## corundum (aluminum(III) oxide), La_Al–Cl_O complex, charge 0, spin 1/2, about C1 symmetry, nucleus: Al with 6 O at 1.80 to 2.03 Å, 4.9 Å from the atom with the most spin
PBEsol on HSE06 geometries results
remark: this charge is never the stable one
²⁷Al C_Q: -5.38 MHz
net unpaired spin inside the atomic Voronoi polyhedron: 0.009 electrons

## Ge dangling bond with mixed back-bonding (two Si, one Ge) near SiO₂-covered relaxed Si₀.₇₅Ge₀.₂₅(001), 0.9 Å into the Si0.75Ge0.25 from interface 1, total charge 0, reaction: Ge-H → bare Ge + H in a nearby bond
HSE06 results
remark: one path at one site in one model; the products have a lower arrangement; this method missed its lab check
reaction energy (negative = exothermic): 1.93 eV

## polar orthorhombic (Pca21) ZrO2 with Sc on 12.5% of the cation sites and compensating vacancies on 3.12% of the O sites, (001) film at +2% biaxial strain, one quasi-random Zr28Sc4O62 cell, uniform polarization reversal with the polar and spacer layers swapping roles
PBEsol results
remark: not checked against measurements; the polar phase is strongly distorted
energy of the switched state relative to the initial state, with the dopant sites unchanged: 19.3 meV per formula unit
switched charge density along c divided by two (P_s): 34.5 μC cm⁻²

## O solute at the fcc Al Σ3 (112)[1-10] STGB, solute concentration per unit boundary area: 1.28 nm⁻²
r2SCAN results
remark: this method missed its lab check
min. E_seg, E(most stable segregation site) − E(most stable site in bulk Al): -0.24 eV